Calculated properties

With LDA+U, we obtain for tetragonal YLuVAsO8 (I-4m2) an elastic Debye temperature of 463.5 K.

Calculations on cubic NaKInGaF6 (F-43m) with PBEsol yield an elastic Debye temperature of 259.0 K.

With PBEsol, we obtain for orthorhombic Ta2WMoN4 (Amm2) an elastic Debye temperature of 587.7 K.

Calculations on tetragonal Rh2PtIn (P4/mmm) with PBEsol yield an elastic Debye temperature of 328.4 K.

With PBEsol, we obtain for orthorhombic TiMo7 (Cmmm) an elastic Debye temperature of 463.6 K.

With PBEsol, we obtain for cubic MgZrRhZn (F-43m) an elastic Debye temperature of 321.2 K.

Calculations on LaZrPO6 (P312) with PBEsol yield an elastic Debye temperature of 487.3 K.

With PET-OMat-S (machine-learned potential), we obtain for trigonal Zr2CrN (P-3m1) an elastic Debye temperature of 404.3 K.